DFT results

crystal, symmetry, functional, remark, net magnetic moment [μB per atom]
CsCl-type HfRu, -, HSEsol, -, 0.00
Fe2Mo3O8, P63mc, optB88-vdW, in its own antiferromagnetic order, 0.00
zincochromite (ZnCr2O4), -, revPBE+D3, in its own antiferromagnetic order, 0.00
trirutile CoTa2O6, -, r2SCANh, in its own antiferromagnetic order, 0.00